[RPBE//rev-vdW-DF2] c-[C(CHCH)CCHCHCHCH]* + O* → c-[C(CHCH)CCCHCHCH]* + OH* on Mo(321): ΔE‡ from the separately adsorbed reactants = 1.04 eV
[r²SCAN+rVV10//rev-vdW-DF2] O*-assisted conversion of Ru(acac)2* to Ru(CH₃C(O)CHC(CH₂)O)(acac)* + OH* on Ru(0001), acac: acetylacetonate (remark: the same calculation in rev-vdW-DF2 missed its lab check): ΔE‡ from the separately adsorbed reactants = 1.26 eV